| Formula | Symmetry | System | experiment | Theory | Remark | Result |
|---|---|---|---|---|---|---|
| Pb2WMoO8 | #5 | In at the Pb position (site 1 of 2), substituted fraction x = 1/4 | - | DFT (PBE) | doubtful | largest atomic spin magnetic moment 0.407 μB |
| Ruddlesden–Popper Ba3Zr2O7 | - | As at the O position (site 1 of 3), substituted fraction x = 1/14 | - | DFT (r2SCAN) | - | largest atomic spin magnetic moment 0.369 μB |
| B2 FeCo | Pm-3m | - | ordered moment 2.9 μB (for Fe) | DFT (PBE) | - | largest atomic spin magnetic moment 2.774 μB; enthalpy of mixing ΔH_mix with respect to pure Im-3m iron and Im-3m cobalt -106.5 meV/atom |
| GeBi2Te4 | - | Cd at the Bi position in a sheet, in-plane biaxial strain ε = +1%, substitution fraction 1/8 | - | DFT (PBE) | - | largest atomic spin magnetic moment 0.111 μB |
| KMnS2 | C2/c | (001) surface, 4.9 Å film | - | DFT (PBE) | - | largest atomic spin magnetic moment 3.345 μB |
| copper chromium disulfide (11-20) surface | #160 | 6.9-Å-thick slab | - | DFT (r2SCAN) | - | largest atomic spin magnetic moment 3.165 μB |
| CuCrAsBr (11-20) surface | #160 | 5.6-Å-thick slab | - | DFT (PBE) | - | largest atomic spin magnetic moment 3.398 μB |
| iron oxychloride | #13 | - | - | LDA+U | - | largest atomic spin magnetic moment 4.200 μB |
| CoPAs2Cl2 | #5 | isolated sheet, 1L nanosheet | - | DFT-LDA | - | largest atomic spin magnetic moment 1.436 μB |
| CaHf2O5 | Cmcm | N substituting for O (next to 2 Ca and 2 Hf), 1 in 20 | - | DFT-LDA | doubtful | largest atomic spin magnetic moment 0.501 μB |
| Y3SiN4Br | #215 | Hf at the Y position, substituted fraction x = 1/12 | - | DFT (PBE) | - | largest atomic spin magnetic moment 0.160 μB |
| libethenite HCu2PO5 | - | N at the O position (site 2 of 4), substituted fraction x = 1/20 | - | DFT (PBE) | - | largest atomic spin magnetic moment 0.652 μB |
| LiCuPO4 | #2 | - | - | PBEsol+U | - | largest atomic spin magnetic moment 0.691 μB |
| barium zirconate | #140 | neutral vacant Zr site, 30-atom host supercell | - | DFT (PBEsol) | - | largest atomic spin magnetic moment 0.506 μB |
| CdMnTe2 | R3m | (11-20) surface, 4.6 Å film | - | DFT (PBE) | not the ground state | largest atomic spin magnetic moment 4.303 μB |
| SmOCl | P4/nmm | (100) surface, 3.9 Å film | - | HSE06+D3(BJ)-ATM | doubtful: differences from other cells or methods may come from unequal k-meshes, smearings or other settings | largest atomic spin magnetic moment 4.857 μB |
| GeCrTe3 | - | isolated sheet | - | HSEsol | - | largest atomic spin magnetic moment 3.366 μB |
| manganese selenide | #166 | - | - | DFT (PBE) | - | largest atomic spin magnetic moment 4.164 μB |
| CuFeOSe | P3m1 | (11-20) surface, 7.0 Å film | - | revPBE | not the ground state | largest atomic spin magnetic moment 3.458 μB |
| ferrous metasilicate (001) surface | #15 | 9.9-Å-thick slab | - | DFT-LDA | - | largest atomic spin magnetic moment 3.736 μB |
| TiVO4 (100) surface | #65 | 6.4-Å-thick slab | - | DFT (PBE) | - | largest atomic spin magnetic moment 0.949 μB |
| Sc2InAl2N5 | #166 | neutral vacant In site, 40-atom host supercell | - | DFT (PBEsol) | - | largest atomic spin magnetic moment 0.102 μB |
| MgCoO2 | #7 | - | - | rev-vdW-DF2+U | - | largest atomic spin magnetic moment 2.696 μB |
| NiPtPdAu | #8 | - | - | PW91 | - | largest atomic spin magnetic moment 0.778 μB |